Calculated properties

[DFT (PBEsol)] Sn4Pd8CaSr in #97, in the SrCaNi8Sn4 lattice: mean density of states in a window of roughly ±0.4 eV centred on EF = 0.361 states/eV per atom